DFT results

1. rhombohedral KNbO<sub>3</sub> [R3m]: DD-r2SCANH with spin-orbit coupling calculated band-gap energy 4.33 eV